Simulation summary

orthorhombic Hf0.5Zr0.5O2(100) on amorphous SiO2, added Al atom (bonded to 4 O at 1.76 to 1.89 Å; 1.6 Å into the orthorhombic Hf0.5Zr0.5O2 from the interface) at an O vacancy with 2 Al in place of Hf and Zr beside it (charge +2; 1.2 Å into the orthorhombic Hf0.5Zr0.5O2 from the interface) in a stack
functional: HSE06 ΔSCF
remark: atoms' shifts narrowly missed their lab check; one small model of the interface; the alloy is an ordered stand-in
core-level Al 2p binding energy (from the valence band maximum of orthorhombic Hf0.5Zr0.5O2, calibrated to one measured line): 72.41 eV

W(110)/a-Al$_{2}$O$_{3}$/W(110) stack with 6.2 extra O atoms per nm², Al atom (bonded to 5 O at 1.81 to 1.94 Å; 2.3 Å from the defect's centre; 3.4 Å into the amorphous Al2O3 from the electrode's outer plane) at an O vacancy (3.8 Å into the amorphous Al2O3 from the electrode's outer plane) in a stack
functional: LAK ΔSCF on r2SCAN geometries
remark: atoms' shifts narrowly missed their lab check; one small model of the interface; the stack has a lower, rebuilt form; includes a wider rearrangement of the stack; a lower structure may be missing; a final state screened by an electron from the metal, up to 1 eV under the poorly screened one; the oxide's binding energies are probably too high
Al 2p CEBE (zero at E$_{F}$, scale calibrated to one measured line): 76.09 eV

monoclinic HfO2(001) between Ti3AlC(001) electrodes, Al atom (bonded to 11 Ti at 2.81 to 2.97 Å; 3.1 Å from the defect's centre; 4.1 Å into the electrode from the electrode's other outer plane) at a Ti vacancy (4.1 Å into the electrode from the electrode's outer plane) in a stack
functional: LAK ΔSCF on r2SCAN geometries
remark: atoms' shifts narrowly missed their lab check; one small model of the interface; the stack's own moments are left out
Al 2p CEBE (zero at E$_{F}$, scale calibrated to one measured line): 71.93 eV